First-principles data

- AgPdSn in F-43m: WC density of states within about 0.2 eV of the Fermi energy 0.430 states/eV per atom, avg. Fermi velocity v$_F$ 10.28 10⁵ m/s
- LaMnAl$_6$ in No. 123: SCAN+rVV10 volume per atom 19.4 Å^3/atom
- NaP3O8 in C2/m: DD-r²SCANH calculated band-gap energy 9.08 eV
- Cd$_3$Mg$_3$S$_2$Te$_4$ in No. 156: DFT-r2SCAN volume per atom 30.8 Å^3/atom